| compound | case | theory | remark | IR intensity per cell with the field normal to the surface [km/mol] |
|---|---|---|---|---|
| hydroxylated α-cristobalite SiO2(101) (single silanols, 4.9 OH/nm²) | band of the antisymmetric Hf-O stretch of OH bonded to Hf (one mode per cell) at the reacting site before the step Hf-O-H* + Zr(NMe2)4 → Hf-O-Zr(NMe2)3* + HNMe2 (earlier: HfCl4 binds at O-H and loses Cl as HCl, then H2O replaces the grafted group's Cl with OH, releasing HCl (three times)), 1.6 nm² per periodic cell | PBEsol | not checked against measurements; less sure, as it couples to atoms that were held | 1.3 |